TaNbMo14 in Cmmm was studied in r2SCAN, where its volume equals 16.0 Å³ per atom.